hybrid DFT (HSE06) predicts that rhombohedral Ag3SnF7 (space group R3m, No. 160) has an E_onset (α = 10 μm⁻¹) of 4.403 eV, a reflectivity at 589 nm of 6.373 %, a refractive index at 589 nm of 1.675, a k at 589 nm of 0.000, a refractive index at 193 nm of 1.631 and a k at 193 nm of 0.427. DFT (LDA) predicts that YFeB (space group P4/nmm) (+1% biaxial strain in the (001) plane) (remark: doubtful) has a strain energy E_s of 0.954 meV atom⁻¹ and a ⟨σ_∥⟩ (tension positive) of 1.518 GPa. DFT (r2SCAN) gives 1T-PdSe2 (space group P-3m1) (+2% uniaxial strain along [1-100]) a density of electronic states g(E) within roughly 0.2 eV on either side of the Fermi level of 0.374 states/eV per atom, an average Fermi velocity of 5.046 10⁵ m/s, a strain energy E_s of 2.506 meV atom⁻¹ and a uniaxial stress (+ tensile, − compressive) of 1.962 GPa. hybrid DFT (HSE06) predicts that triclinic MnSeSN3Cl2 (space group P-1, No. 2) has a net magnetic moment μ of 0.25 Bohr magnetons per atom. WC gives tetragonal V7Rh (space group I4/mmm, No. 139) a density of electronic states g(E) within roughly 0.2 eV on either side of the Fermi level of 0.886 states/eV per atom. DFT (PBEsol) predicts that tetragonal Ba2Pd4AuSb3 (space group P-4m2, No. 115) has a cell volume per atom of 23.1 Å^3/atom. PET-OMat-S (machine-learned potential) gives tetragonal TiNb2Si2 (space group P4/mbm, No. 127) (biaxial ε_∥ = -2.25%, (001) plane) a strain energy E_s of 16.82 meV atom⁻¹ and a ⟨σ_∥⟩ (tension positive) of -7.737 GPa. r2SCAN+D3(BJ) predicts that trigonal ordered SnS0.25Se1.5Te0.25 (space group P3m1, No. 156) has a heat of formation of -0.40 eV atom⁻¹.